BaPtIn in C2/m by DFT (r2SCAN) → In 5p PDOS per atom integrated over occupied states 2.4, mean energy of the filled indium 5p states measured from the Fermi level -2.06 eV
RaSr(O2)2 in C2/m by r²SCAN shifted to the HSE06 gap → refractive index n_b at 589 nm 1.73, n at 589 nm along the indicatrix axis 32° from the crystallographic c axis 1.77, refractive index at 589 nm for light polarized at 29° to a 1.88
Sr2Ag2Ge in C2/m by DFT (r2SCAN) → average Bader volume of Sr 22.0 Å³, average Bader volume of Ag 33.5 Å³, average Bader volume of Ge 32.4 Å³
Li3MnPtO6 in C2, no. 5 by DFT (r2SCAN) → Mn local moment 2.48 μB, Pt local moment -0.27 μB
Y2Sn3 in P-1, no. 2 by DFT (r2SCAN) → DOS at the Fermi level (SOC included) 0.47 per eV per atom
Ba5CaMg4 in P4/mmm, no. 123 by DFT (r2SCAN) → bare Drude plasma energy 2.92 eV, minimum unscreened ħω_p over polarizations 2.17 eV, lowest plasmon excitation energy 7.70 eV, −Re(ε)/Im(ε) at a wavelength of 633 nm 0.19, fraction of incident sunlight absorbed by an opaque specimen 41 %, daylight transmittance of a 10 nm film 40 %
CaCu2Zn4 in I4/mmm, no. 139 by DFT (r2SCAN) → interband part of Im ε(ω) at a photon energy of 0.5 eV 89, interband part of Im ε(ω) at a photon energy of 0.75 eV 68, interband part of Im ε(ω) at a photon energy of 1 eV 45, interband part of Im ε(ω) at a photon energy of 1.25 eV 24, interband part of Im ε(ω) at a photon energy of 1.5 eV 16, interband part of Im ε(ω) at a photon energy of 2 eV 11
GdCd4O(BO3)3 in Cm by DFT (r2SCAN) → B–O nearest-neighbor distance 1.37 Å, Cd–O nearest-neighbor distance 2.25 Å, Gd–O nearest-neighbor distance 2.25 Å
Nb3VRu in C2/m, no. 12 by DFT (r2SCAN) → ρλ product along the least favorable axis 15.6 ×10⁻¹⁶ Ω m²
kappa-Co3AlC by DFT (r2SCAN) → volume-normalized absorption cross section of a small nanosphere in water (400–700 nm) 18 μm²/μm³, volume-normalized absorption cross section of a small nanosphere in water (700–1350 nm) 5.5 μm²/μm³
Sr2GaPaO6 in P21/c by hybrid DFT (HSE06) → calculated E_g (direct) 5.20 eV, calculated fundamental gap including spin–orbit effects 4.92 eV, calculated lowest direct energy gap with spin–orbit effects 4.96 eV
TiNiAl in P-62m, no. 189 by DFT (r2SCAN) → bare Drude plasma energy 2.34 eV, minimum unscreened ħω_p over polarizations 0.78 eV, lowest plasmon excitation energy 16.17 eV, −Re(ε)/Im(ε) at a wavelength of 633 nm 0.02, fraction of incident sunlight absorbed by an opaque specimen 41 %, daylight transmittance of a 10 nm film 19 %
NaBiF6 in R-3, no. 148 by r²SCAN shifted to the HSE06 gap → absorption threshold for vertical transitions at α = 1 μm⁻¹ 5.57 eV, calculated absorption onset energy minus bandgap 0.20 eV, absorption threshold for vertical transitions at α = 10 μm⁻¹ 5.78 eV, α_dir(589 nm) 0.00 per μm, ideal solar cell efficiency η (thickness L = 0.5 μm, direct absorption) 0.0 %
Mn2TaSe6 in C2/m, no. 12 by r²SCAN+rVV10 → Ta quadrupolar coupling magnitude 1081 MHz, maximum tantalum nuclear quadrupole resonance (NQR) frequency 226 MHz
C11H8N2S in P21, no. 4 by hybrid DFT (HSE06) → calculated band gap 3.70 eV
Ba4Fe3O10 in I4/mmm, no. 139 by r²SCAN+U → Fe–O nearest-neighbor distance 1.91 Å, Ba–O nearest-neighbor distance 2.71 Å
AgScSnSe3 in Pnma by hybrid DFT (HSE06) → calculated E_g (direct) 1.63 eV, calculated fundamental gap including spin–orbit effects 1.32 eV, calculated lowest direct energy gap with spin–orbit effects 1.62 eV
K6FeCl8 in Immm by r²SCAN+U+rVV10 → Fe–Cl nearest-neighbor distance 2.53 Å, K–Cl nearest-neighbor distance 3.07 Å
RbIrS2 in R-3m, no. 166 by DFT (r2SCAN) → ΔE(VB1–VB2) 0.65 eV
Sr2MgIn3Sn4 in P-4m2, no. 115 by DFT (r2SCAN) → calculated fundamental gap including spin–orbit effects 0.00 eV
Rb3CaMg2Br9 in P-3m1, no. 164 by r²SCAN+rVV10 shifted to the HSE06 gap → absorption threshold for vertical transitions at α = 1 μm⁻¹ 5.27 eV, calculated absorption onset energy minus bandgap 0.44 eV, absorption threshold for vertical transitions at α = 10 μm⁻¹ 6.09 eV, α_dir(589 nm) 0.00 per μm, ideal solar cell efficiency η (thickness L = 0.5 μm, direct absorption) 0.0 %
NiMn5O12 in C2/m by r²SCAN+U+rVV10 shifted to the HSE06 gap → n_∞ 2.56, optical dielectric constant 6.56, refractive index at 589 nm 2.75, double refraction at long wavelengths 0.545, double refraction for 589 nm light 0.642, Abbe number V_d 9.5
Ti3Ir2Pt in P4/mmm by DFT (r2SCAN) → calculated fundamental gap including spin–orbit effects 0.00 eV
Gd2Re2Si2B in C2/m, no. 12 by DFT (r2SCAN) → electric field gradient V_zz at Gd -2.32 ×10²¹ V/m², η_Q(Gd) 0.74, Gd quadrupolar coupling magnitude 71.2 MHz, maximum gadolinium nuclear quadrupole resonance (NQR) frequency 38.7 MHz, electric field gradient V_zz at Re -7.97 ×10²¹ V/m², η_Q(Re) 0.06
HfNiIrPt in Pmmm, no. 47 by DFT (r2SCAN) → real relative permittivity (n² − k²) at 633 nm 15, dielectric loss factor ε″ at 633 nm wavelength 24
RbGa3Br8 in C2/m, no. 12 by r²SCAN + SOC → valence-band spin splitting 0.00 meV, valence-band spin-splitting strength α_v 0.00 eV Å, spin splitting Δ_CB 0.00 meV, linear spin-splitting coefficient of the conduction band 0.00 eV Å
C22H18Cr2HgO10 in P-1, no. 2 by r²SCAN+rVV10 → electron effective mass at 3° from the c axis 3.8 m0, conduction-band effective mass 9° off the ac-plane normal 13 m0, electron effective mass at 15° from the a axis 33 m0
MgZnGa6 in P4/mmm by DFT (r2SCAN) → interband part of Im ε(ω) at a photon energy of 3 eV 6.1, interband part of Im ε(ω) at a photon energy of 5 eV 1.2
Pt4GaSi in P4/mmm, no. 123 by DFT (r2SCAN) → volume-normalized absorption cross section of a small nanosphere in water (400–700 nm) 18 μm²/μm³, volume-normalized absorption cross section of a small nanosphere in water (700–1350 nm) 4.5 μm²/μm³
BaSr2F7 in C2/m, no. 12 by DFT (r2SCAN) → electron effective mass along [010] 20 m0, electron effective mass at 2° from the a axis 33 m0
MgFe2NiC in P4/mmm, no. 123 by DFT (r2SCAN) → reflectance at 450 nm 40 %, reflectance at 550 nm 41 %, reflectance at 633 nm 50 %, reflectance at 650 nm 50 %
NaCuSnS3 in P21/m, no. 11 by DFT (r2SCAN) → CBM effective mass 0.59 m0